{"formula": "amorphous Ta₂O₅ with 4.7 OH/nm²", "case": "reaction O-Hf(NMe2)3* + H2O → O-Hf(NMe2)2(OH)* + HNMe2 (co-reactant's ligand exchange; following O-H* + Hf(NMe2)4 → O-Hf(NMe2)3* + HNMe2; the grafted Hf is bonded to one O and one OH of the surface), surface supercell of 1.27 nm²", "xc": "r2SCAN+rVV10", "remark": "one patch of a glass that a learned potential made; the starting surface has a lower form", "zero-point correction to the activation barrier (from the adsorbed state) [eV]": -0.02, "zero-point correction to the transition-state energy (relative to the separated reactants) [eV]": 0.10, "zero-point correction to the adsorption energy before reaction [eV]": 0.13}
{"formula": "H/Si(100)-(2×1) with one H at each end of every dimer", "case": "reaction Si-H* + SiMe3(NHSiMe3) → Si-NHSiMe3* + SiHMe3 (ligand's swap with surface hydrogen), simulation cell of area 1.18 nm²", "xc": "r2SCAN+rVV10", "zero-point correction to the activation barrier (from the adsorbed state) [eV]": -0.03, "zero-point correction to the transition-state energy (relative to the separated reactants) [eV]": -0.02, "zero-point correction to the adsorption energy before reaction [eV]": 0.00, "zero-point correction to the reaction energy (from the separated reactants to the separated products) [eV]": 0.01}
{"formula": "Si₀.₅Ge₀.₅(100)(2×1) with two Cl per dimer (one on each atom)", "case": "etch step (*Si)GeCl3 → *SiCl + GeCl2(g) (GeCl2 leaving; once the site has reacted with 2 Cl2), at the Ge that starts bonded to Cl at 2.18, Cl at 2.18, Cl at 2.20, Cl at 2.77 and Si at 2.53 Å, whose 2.18 Å bond breaks, whose 2.53 Å bond breaks, 1.22 nm² cell", "xc": "r2SCAN+rVV10", "remark": "includes the strain of a crowded layer; one random arrangement of the alloy", "zero-point correction to the activation barrier [eV]": -0.02}
{"formula": "CuCl(110) surface", "case": "ligand transfer Cl* + Si(CH3)3(NMe2) → NMe2* + SiCl(CH3)3, which hands NMe2 to a top Cu atom (originally bonded to 3 Cl), cell area 1.60 nm²", "xc": "r2SCAN+rVV10", "remark": "the whole slab distorted, so it may not be the real surface", "zero-point correction to the activation barrier (from the adsorbed state) [eV]": -0.02, "zero-point correction to the transition-state energy (relative to the separated reactants) [eV]": -0.01, "zero-point correction to the adsorption energy before reaction [eV]": 0}
{"formula": "α-quartz SiO₂(10-10) surface with 7.6 vicinal Si-OH groups per nm²", "case": "etch step (*O)2Si(OH)2 + H2O(g) → (*O)Si(OH)3 + *OH (H2O breaking the Si-O back bond; once the site has reacted with 1 H2O), in-plane cell area of 1.31 nm²", "xc": "r2SCAN+rVV10", "zero-point correction to the activation barrier (from the adsorbed state) [eV]": -0.07, "zero-point correction to the transition-state energy (relative to the separated reactants) [eV]": 0.05, "zero-point correction to the adsorption energy before reaction [eV]": 0.12, "zero-point correction to the reaction energy (from the separated reactants to the product) [eV]": 0.09}
{"formula": "a-Si₃N₄ with 4.3 NH₂/nm² and 4.3 NH/nm²", "case": "etch step (*N)3Si(NH2) + HF(g) → (*N)2SiF(NH2) + *NH (HF breaking the Si-N back bond, with a neighbouring group of the surface as the proton's relay), at the Si atom initially coordinated to four N atoms at 1.72, 1.75, 1.77 and 1.77 Å, breaking the 1.77 Å bond, 1.16 nm² supercell", "xc": "r2SCAN+rVV10", "remark": "one patch of a glass that a learned potential made; one site of one small amorphous model; the saddle covers only a later part of the step; the surface is metastable, as it has a lower form", "zero-point correction to the activation barrier (from the adsorbed state) [eV]": -0.07, "zero-point correction to the transition-state energy (relative to the separated reactants) [eV]": 0.03}
{"formula": "clean m-ZrO₂(-111)", "case": "etch step *ZrBr + HBr(g) → *ZrBr-Br + H (on 1 O), where Br is shared with Zr (HBr splitting its H-Br bond; once the site has reacted with 1 HBr), cell area 1.33 nm²", "xc": "r2SCAN+rVV10", "remark": "the saddle covers only a later part of the step", "zero-point correction to the activation barrier (from an intermediate) [eV]": 0.00, "zero-point correction to the transition-state energy (relative to the separated reactants) [eV]": 0.02}
{"formula": "amorphous Al₂O₃ surface with an F coverage of 7.2 nm⁻²", "case": "ligand transfer F* + GaCl3 → Cl* + GaFCl2, which hands Cl to a top Al atom (originally bonded to 2 O and 2 F), cell area 1.11 nm²", "xc": "r2SCAN+rVV10", "remark": "one patch of a glass that a learned potential made; the surface is metastable, as it has a lower form", "zero-point correction to the activation barrier (from the adsorbed state) [eV]": 0.00, "zero-point correction to the transition-state energy (relative to the separated reactants) [eV]": 0.02, "zero-point correction to the adsorption energy before reaction [eV]": 0.03, "zero-point correction to the reaction energy (from the separated reactants to the separated products) [eV]": -0.01}
{"formula": "4H-SiC(000-1) with single-bilayer steps and hydrogen passivation everywhere but the reaction site", "case": "reaction SiH2Cl* + H* → SiH2* + HCl(g) (elimination from an adsorbed fragment; the group's Cl leaves with the other site's H, and its Si atom bonds to that site) at an atom of a step's edge and a top atom bonded to it (Si-SiH2Cl and C-H), surface supercell of 2.62 nm²", "xc": "r2SCAN+rVV10", "zero-point correction to the activation barrier [eV]": -0.10, "zero-point correction to the reaction energy (to the separated products) [eV]": -0.15}
{"formula": "a-Si₂N₂O with coverages of 1.7 nm⁻² for NH₂, 3.4 nm⁻² for OH and 3.4 nm⁻² for NH", "case": "etch step (*NH)(*O)SiF2 + HF(g) + HF(g) → (*NH)SiF3 + *OH + HF(g) (HF breaking the Si-O back bond, with a second HF as the proton's relay; once the site has reacted with 1 HF), at the Si whose 1.62 Å bond ruptures, initially bound to F at 1.58 and 1.60 Å, O at 1.62 Å and N at 1.68 Å, lateral cell area 1.18 nm²", "xc": "r2SCAN+rVV10", "remark": "a proton is already shared or passed in the adsorbed state; one patch of a glass that a learned potential made; one site of one small amorphous model; the saddle covers only a later part of the step; the surface is metastable, as it has a lower form", "zero-point correction to the activation barrier (from the adsorbed state) [eV]": -0.11}
{"formula": "clean m-WO₃(001)", "case": "etch step SF6(g) → F (on 1 W) + SF5 (on 1 O) (SF6 breaking its S-F bond), cell area 1.08 nm²", "xc": "r2SCAN+rVV10", "zero-point correction to the activation barrier (from the adsorbed state) [eV]": -0.02, "zero-point correction to the transition-state energy (relative to the separated reactants) [eV]": 0.00, "zero-point correction to the adsorption energy before reaction [eV]": 0.02, "zero-point correction to the reaction energy (from the separated reactants to the product) [eV]": 0.03}
{"formula": "TiN(111), with a full layer of NH in the places of the next N", "case": "reaction N-H* + GaMe3 → N-GaMe2* + CH4 (first ligand exchange), 0.93 nm² cell", "xc": "r2SCAN+rVV10", "zero-point correction to the activation barrier (from the adsorbed state) [eV]": -0.11, "zero-point correction to the transition-state energy (relative to the separated reactants) [eV]": -0.09, "zero-point correction to the adsorption energy before reaction [eV]": 0.02, "zero-point correction to the reaction energy (from the separated reactants to the separated products) [eV]": -0.03}
{"formula": "Br-covered Ti(0001) (3.4 Br atoms per nm² on the terrace)", "case": "etch step *TiBr3 + *Br → TiBr4(g) (the Ti is an adatom, and takes Br from the terrace), cell area 1.19 nm²", "xc": "r2SCAN+rVV10", "remark": "r2SCAN+rVV10's magnetism here may be an artefact; the saddle may be that of another motion", "zero-point correction to the activation barrier (from an intermediate) [eV]": 0.00}
{"formula": "bare Cu(110)", "case": "reaction H2O → OH* + H* (dissociative adsorption), 1.08 nm² cell", "xc": "r2SCAN+rVV10", "zero-point correction to the activation barrier (from the adsorbed state) [eV]": -0.22, "zero-point correction to the transition-state energy (relative to the separated reactants) [eV]": -0.15, "zero-point correction to the adsorption energy before reaction [eV]": 0.07, "zero-point correction to the reaction energy (from the separated reactants to the product) [eV]": -0.05}
{"formula": "adsorbate-free RuO₂(110)", "case": "reaction ZnEt2 → ZnEt* + Et* (dissociative adsorption), surface supercell of 1.18 nm²", "xc": "r2SCAN+rVV10", "remark": "r2SCAN+rVV10's magnetism here may be an artefact", "zero-point correction to the activation barrier (from the adsorbed state) [eV]": -0.01, "zero-point correction to the transition-state energy (relative to the separated reactants) [eV]": 0.01, "zero-point correction to the adsorption energy before reaction [eV]": 0.02, "zero-point correction to the reaction energy (from the separated reactants to the product) [eV]": 0.02}
{"formula": "otherwise clean GaN(10-10)", "case": "reaction NH3(g) + CH3* → NH2* + CH4(g) (exchange with a surface group; the molecule's H atom bonds to the surface group's C atom, and the rest of the molecule stays on the surface) at a surface B atom next to N, a neighbouring N bears H, 1.32 nm² cell", "xc": "r2SCAN+rVV10", "zero-point correction to the activation barrier (from the adsorbed state) [eV]": -0.18, "zero-point correction to the transition-state energy (relative to the separated reactants) [eV]": -0.06, "zero-point correction to the adsorption energy before reaction [eV]": 0.13, "zero-point correction to the reaction energy (from the separated reactants to the separated products) [eV]": -0.04}